Calculated properties

We ran optB88-vdW//rev-vdW-DF2 on CCHCHCHCC(ads) on Si-terminated t-WSi2(112) with preadsorbed Si (14.5 nm⁻²) (lateral cell area: 1.24 nm²) (remark: the same calculation in rev-vdW-DF2 missed its lab check on clean surfaces; the surface itself rearranges; the layer rearranges into a higher form than its reference, and a lower one may exist; the search may have missed a lower arrangement of the layer) and found that its E_f (vs. CH4(g), H2(g)) is 7.41 eV.

When the band of the rock of CH3 bonded to Si (the 3rd highest in wavenumber of 3 such; one mode per cell) at the reacting site after the step O-H* + SiMe3(NMe2) → O-SiMe3* + HNMe2 on Si(111), with one OH on each top Si atom (1.2 nm² cell) is calculated with PBEsol (remark: an idealized termination; the product may have lower forms), the harm. freq. is 655 1/cm.

When a Ga atom (bonded to 5 O; 3.37 Å from the defect) at an O vacancy with one H 3.9 Å away (charge -1; as H on metal; the missing O was bonded to 2 Ga and 1 Zn; the metals nearest to the vacant site are Ga at 1.3 Å, Ga at 2.1 Å, In at 2.1 Å, Ga at 3.3 Å and Ga at 3.4 Å) in amorphous In-Ga-Zn-O (In:Ga:Zn = 1:2:1) is calculated with r²SCAN (remark: such values missed their lab check; a learned potential made the glass; metals trap two of the electrons, and in HSE06 such forms are almost never as stable as charge +1; the sign means little, as η is near 1), the ⁷¹Ga C_Q is -18.2 MHz and the quadrupolar asymmetry parameter η_Q is 0.95.

When the reaction H2* + Cl* → HCl* + H* on Al-terminated RuAl(100) precovered with 5.6 Cl per nm² (lateral cell area: 1.07 nm²) is calculated with optB88-vdW//rev-vdW-DF2 (remark: the same calculation in rev-vdW-DF2 missed its lab check on clean surfaces' barriers; the search may have missed a lower arrangement of the layer), the E_act vs. separately adsorbed reactants is 1.14 eV.

We ran ωB97X-D3(BJ) on gaseous As(NHMe)3⁺ (doublet, cation of: tris(methylamino)arsine) and found that its E_ZPE is 4.486 eV.

When the band of the umbrella of CH3 bonded to C (mixed with the wag of CH2 bonded to C and N; 2 modes per cell) at the reacting site before the step O-H* + O-SiH2(NEt2)* → (O)2SiH2* + HNEt2 (earlier: SiH2(NEt2)2 binds at O-H and loses NEt2 as HNEt2) on amorphous InGaZnO4 with 6.9 OH per nm² (1.2 nm² cell) is calculated with r²SCAN+rVV10 (remark: such values missed their lab check in r2SCAN+rVV10; one small patch, and a learned potential made the glass), the intensity-weighted centroid of the harmonic frequencies is 1391 1/cm.

We ran PBEsol on r²SCAN geometries on the point defect Mg(i) in Ta2AlC (space group No. 194) (remark: not checked against measurements; it pushes an atom of Al off its site) and found that its solution energy of Mg relative to bulk Mg is 2.97 eV.

We ran r²SCAN on an O atom (bonded to 3 In and 1 Zn; 3.81 Å from the defect) at two interstitial H from a split H2 (charge 0; as one H on metal and a hydroxyl; the metals nearest to either H are Zn at 1.7 Å, Zn at 2.0 Å, In at 2.5 Å, In at 2.6 Å and In at 2.6 Å) in amorphous In-Ga-Zn-O (In:Ga:Zn = 5:1:3) (remark: such values missed their lab check; a learned potential made the glass) and found that its electric quadrupole coupling constant C_Q of the O-17 nucleus is -2.36 MHz and its quadrupolar asymmetry parameter η_Q is 0.76.

When the surface reaction CH3CNCH3* → CH3NCCH2* + H* over η2-CuAl(001) (Al/Cu termination, b < c < a setting) is calculated with r²SCAN+rVV10//rev-vdW-DF2 (remark: not checked against measurements), the Δ_rE for separately adsorbed species is 0.21 eV.

When a vacancy of O in wurtzite BeO (space group P63mc) (net spin 0 μB at charge -2 and 1 μB at charge -3) is calculated with HSE06 (remark: one charge is never the lowest (negative U)), the mass-weighted displacement ΔQ between charge states -2 and -3 is 2.58 amu^½ Å and the max. atomic displacement, -2/-3 is 0.63 Å.

We ran r²SCAN+rVV10 on the etch step (*N)2(*NH)GaF → the surface without it + GaF(g) (GaF leaving; once the site has reacted with 1 HF) on clean GaN(10-10) surface (0.99 nm² slab model) (remark: not checked against measurements) and found that its ΔE for the reaction giving separated products is 6.49 eV and its desorption energy E_des of the volatile product is 2.90 eV.

We ran ωB97M-V/C-PCM//B3LYP-D4 on the aqueous cleavage of the Si-O bond of Si(OH)2-O in the ring Si(OH)2O(SiH2O)2 (a cluster model of strained SiO2) by H2PO4⁻ (3 further explicit waters, etchant at 1 mol/L, associative path) (remark: this method missed its lab check) and found that its effective activation Gibbs energy at 25 °C (maximum rise above the lowest preceding minimum, reactants included) is 49.1 kJ/mol and its per-bond log10 TST rate (rate in s⁻¹) for 1 M etchant at T = 25 °C is 4.2.

We ran r²SCAN+rVV10 on the etch step (*NH)(*O)2SiF + HF(g) + NH3(g) → (*NH)(*O)SiF2 + *OH + NH3(g) (HF breaking the Si-O back bond, with NH3 as the proton's relay; NH in place of one of the site's O neighbours) on OH-terminated SiO2(101) (α-cristobalite, single silanols, 4.9 OH nm⁻²) (1.63 nm² slab model) (remark: a proton is already shared or passed in the adsorbed state; the saddle may be that of another motion) and found that its ZPE(TS) − ZPE(adsorbed reactant) is -0.03 eV.

When IrO2 (iridium oxide) (space group No. 136) (rutile-type lattice, shear plane (001), shear direction [010], with relaxation of all other stresses) is calculated with r²SCAN (remark: run without spin, though a magnetic state lies lower at the highest stress), the relative volume change at 36.8% shear strain is -8.0 % and the relative volume change at 38.5% shear strain is -9.3 %.

We ran r²SCAN on a Ga atom (neighbours O at 1.82, 1.88 and 1.94 Å; H at 1.52 Å; nearest metal Zn at 2.77 Å; 1.52 Å from the defect) at an O vacancy holding one H (charge -1; as H on metal; the missing O was bonded to 1 In, 1 Ga and 1 Zn; nearest metals In at 1.7 Å, Ga at 1.8 Å, Ga at 2.7 Å, Ga at 3.1 Å and In at 3.7 Å) in amorphous In-Ga-Zn-O (In:Ga:Zn = 3:2:1) (remark: not checked against measurements; a learned potential made the glass; metals trap two of the electrons, and in HSE06 such forms are almost never as stable as charge +1; includes a lasting rearrangement of the glass; without the cell's charged background, about 0.2 eV higher per unit of positive charge; with the core hole its sign may differ) and found that its Ga 1s binding energy shift in the initial-state approximation, relative to the Ga mean in the pristine film is 0.12 eV and its initial-state ΔBE(Ga 1s) vs. the same atom without the defect is 0.49 eV.

We ran DD-PBE0 on HSE06 geometries on the point defect Hf(Mg) in B1 magnesium oxide (charge 0, spin 1, about C2h symmetry, nucleus: Mg with 6 O at 2.07 to 2.11 Å, 3.05 Å from the atom with the most spin, mean of 2 alike) (remark: the isotropic part lacks core polarization) and found that its A_iso(²⁵Mg) is -1.61 MHz and its axial component b of the ²⁵Mg hyperfine tensor (A_∥ = A_iso + 2b) is -0.11 MHz.